DFT results

Task: estimate the DFT-LDA result for a (110)-oriented Mo2RhNi surface (space group Pmmm) (4.4 Å film).
Answer: density of states within about 0.2 eV of the Fermi energy 1.055 states/eV per atom

Task: estimate the r²SCAN+SOC result for a (110)-oriented Y4RuCu3 surface (space group P4/mmm) (9.6 Å film).
Answer: density of states within about 0.2 eV of the Fermi energy 0.803 states/eV per atom

Task: estimate the r²SCAN+SOC result for the (100) surface of LaRuNAs (space group P4/nmm) (4.0 Å film).
Answer: density of states within about 0.2 eV of the Fermi energy 0.631 states/eV per atom

Task: estimate the HSE06 hybrid DFT result for a (0001)-oriented Au2CuZn4 surface (space group R-3m) (13.6 Å film).
Answer: density of states within about 0.2 eV of the Fermi energy 0.219 states/eV per atom

Task: estimate the HSE06 hybrid DFT result for the (101) surface of Co5Ga4Al (space group P4/mmm) (8.3 Å film).
Answer: density of states within about 0.2 eV of the Fermi energy 0.300 states/eV per atom, spin polarization near EF -5.24 % and maximum local spin moment 1.766 μB

Task: estimate the r²SCAN+rVV10 result for a (101)-oriented FeCu2Al4 surface (space group I4/mmm) (11.5 Å film).
Answer: density of states within about 0.2 eV of the Fermi energy 0.431 states/eV per atom

Q: What does BEEF-vdW give for a (010)-oriented Cu2I3 surface (space group Cc) (18.4 Å film)?
A: The density of states within about 0.2 eV of the Fermi energy is 0.988 states/eV per atom.

Task: estimate the HSE06 hybrid DFT result for a (101)-oriented Ta5W surface (space group P4/mmm) (12.4 Å film).
Answer: density of states within about 0.2 eV of the Fermi energy 0.827 states/eV per atom

Task: estimate the GGA-PBEsol result for Ti5Rh4Pt (space group P4/mmm).
Answer: density of states within about 0.2 eV of the Fermi energy 1.150 states/eV per atom

Task: estimate the r2SCAN meta-GGA result for a (110)-oriented Co2Si surface (space group Pnma) (7.3 Å film).
Answer: density of states within about 0.2 eV of the Fermi energy 0.516 states/eV per atom, spin polarization near EF -39.54 % and maximum local spin moment 1.716 μB

Q: What does r2SCAN meta-GGA give for the (101) surface of RhAuIn4 (space group P4/mmm) (14.8 Å film) (remark: doubtful)?
A: The density of states within about 0.2 eV of the Fermi energy is 0.457 states/eV per atom.

Q: What does GGA-PBEsol give for a (110)-oriented Ti2TaMn surface (space group P4/mmm) (8.4 Å film)?
A: The density of states within about 0.2 eV of the Fermi energy is 1.022 states/eV per atom.